First-principles data

According to SCAN+rVV10, a sheet of BiTe2Br4 (P-1) (1 layer) has an electron affinity of 5.62 eV.

At the HSE06 level, the CsRbO (11-20) surface (R3m) (4.1 Å thick film) shows an electron affinity of 1.00 eV.

At the rSCAN level, the ordered Ga0.2Al0.8N (100) surface (I-4) (13.9 Å thick film) shows an electron affinity of 4.80 eV.

According to r2SCAN, a nanosheet of BSe has an electron affinity of 2.64 eV.